Simulation summary

Calculations on ordered ZnSnAs0.5P1.5 (space group C2) with DFT (r2SCAN) yield a highest principal lattice thermal conductivity (LTC) at room temperature from an r2SCAN phonon BTE calculation of 27.05 W/m-K. With DFT (r2SCAN), we obtain for CdAlSbTe (space group R3m) a highest principal lattice thermal conductivity (LTC) at room temperature from an r2SCAN phonon BTE calculation of 9.83 W/m-K. With DFT (r2SCAN), we obtain for chalcopyrite CuInS2 (temperature: 300) a highest principal lattice thermal conductivity (LTC) at room temperature from an r2SCAN phonon BTE calculation of 9.65 W/m-K, an average lattice thermal conductivity κL at room temperature without isotope scattering (Boltzmann transport equation, r2SCAN) of 9.23 W/m-K, a four-phonon contribution to the total scattering rate of heat-carrying phonons at room temperature (BTE, r2SCAN) of 21.6 %, a phonon MFP at 50% of cumulative κL at room temperature from the Boltzmann transport equation with r2SCAN of 231.5 nm, a κ_lat along the a axis at room temperature from the phonon Boltzmann equation in r2SCAN of 8.97 W/m-K and a phonon thermal conductivity along b at room temperature from r²SCAN Boltzmann transport calculations of 8.97 W/m-K. In the lab, CuInS2 (I-42d) shows a thermal conductivity of 0.037 W/(cm K) (chalcopyrite). With DFT (r2SCAN), we obtain for In6WO12 (space group R-3) a highest principal lattice thermal conductivity (LTC) at room temperature from an r2SCAN phonon BTE calculation of 4.04 W/m-K. Calculations on KY(SeO3)2 (space group Pnma) with DFT (r2SCAN) yield a highest principal lattice thermal conductivity (LTC) at room temperature from an r2SCAN phonon BTE calculation of 1.65 W/m-K. Calculations on layered perovskite Sr2TiO4 with DFT (r2SCAN) yield a highest principal lattice thermal conductivity (LTC) at room temperature from an r2SCAN phonon BTE calculation of 6.54 W/m-K. With DFT (r2SCAN), we obtain for MgZr2O5 (space group Cmcm) a highest principal lattice thermal conductivity (LTC) at room temperature from an r2SCAN phonon BTE calculation of 10.33 W/m-K. Calculations on In5GeSb3Te (space group P1) with r²SCAN+rVV10 yield a highest principal lattice thermal conductivity (LTC) at room temperature from an r2SCAN phonon BTE calculation of 5.99 W/m-K. Calculations on GaAl2N3 (space group Cmc21) (temperature: 300) with DFT (r2SCAN) yield a highest principal lattice thermal conductivity (LTC) at room temperature from an r2SCAN phonon BTE calculation of 113.31 W/m-K, an average lattice thermal conductivity κL at room temperature without isotope scattering (Boltzmann transport equation, r2SCAN) of 113.74 W/m-K, a four-phonon contribution to the total scattering rate of heat-carrying phonons at room temperature (BTE, r2SCAN) of 2.0 %, a phonon MFP at 50% of cumulative κL at room temperature from the Boltzmann transport equation with r2SCAN of 640.7 nm, a κ_lat along the a axis at room temperature from the phonon Boltzmann equation in r2SCAN of 106.24 W/m-K and a phonon thermal conductivity along b at room temperature from r²SCAN Boltzmann transport calculations of 109.73 W/m-K. With DFT (r2SCAN), we obtain for LaSiTe3 (space group P2_1/c) a highest principal lattice thermal conductivity (LTC) at room temperature from an r2SCAN phonon BTE calculation of 0.99 W/m-K. With DFT (r2SCAN), we obtain for Ba2S3 (space group P2_1/c) (temperature: 300, grain: 20) a highest principal lattice thermal conductivity (LTC) at room temperature from an r2SCAN phonon BTE calculation of 0.83 W/m-K, an average lattice thermal conductivity κL at room temperature without isotope scattering (Boltzmann transport equation, r2SCAN) of 0.80 W/m-K, a four-phonon contribution to the total scattering rate of heat-carrying phonons at room temperature (BTE, r2SCAN) of 16.1 %, a phonon MFP at 50% of cumulative κL at room temperature from the Boltzmann transport equation with r2SCAN of 10.5 nm, a κ_lat along the a axis at room temperature from the phonon Boltzmann equation in r2SCAN of 0.79 W/m-K and a phonon thermal conductivity along b at room temperature from r²SCAN Boltzmann transport calculations of 0.83 W/m-K. Calculations on Sr4HfO6 (space group R-3c) with DFT (r2SCAN) yield a highest principal lattice thermal conductivity (LTC) at room temperature from an r2SCAN phonon BTE calculation of 3.76 W/m-K.